Crystal  Space group  Method  Maximum phonon frequency ω_max at the Gamma point (no NAC) [cm^-1]
HfTaB2  Amm2  r2SCAN meta-GGA  656
ThCr2Si2-type As2BaCo2  -  r2SCAN meta-GGA  267